DFT results

Crystal & Symmetry & Functional & Result \\
\hline
ZnBrF & P21/c & r²SCAN with spin–orbit coupling & electronic band gap at the r2SCAN+SOC level 4.16 eV \\
CaY$_{3}$Co & Pm-3m, cubic & r²SCAN & net magnetization 0.00 μ_B/atom \\